First-principles data

Q: What does DFT-HSE06 give for orthorhombic ScY2GaN4 (space group Cmmm, no. 65)?
A: The calculated band gap is 1.68 eV.

Task: estimate the DFT-HSE06 result for FeSeO (space group P21/c) (at 20 GPa).
Answer: calculated band gap 2.92 eV

Task: estimate the DFT-HSE06 result for trigonal BaRhO6I (space group P312, no. 149) (under 5 GPa pressure) (remark: doubtful: two programs disagree under PBEsol).
Answer: calculated band gap 3.85 eV

Task: estimate the GW (G₀W₀@r2SCAN) result for Ba2Mg3Sb2O2 (space group I4/mmm).
Answer: calculated band gap 1.80 eV